Calculations on Ti4GaC2P (P-6m2, hexagonal) with HISS yield a cell volume per atom of 12.8 Å3/atom.
With SevenNet-l3i5 (machine-learned potential), we obtain for PdAuIn2 (P4/mmm, tetragonal) (at 10 GPa) (remark: doubtful: it relaxed to a cell whose proportions differ from the given one's by over 8%) a cell volume per atom of 17.9 Å3/atom.